## Mn2Ru2PtNi3 (C2/m, monoclinic)
PBEsol results
average DOS within approximately ±0.4 eV of the Fermi level: 1.099 states/eV per atom
maximum local spin moment: 3.194 μB

## Sr4Pd8Bi3Sb (Fmm2, orthorhombic)
rev-vdW-DF2 results
average DOS within approximately ±0.4 eV of the Fermi level: 0.484 states/eV per atom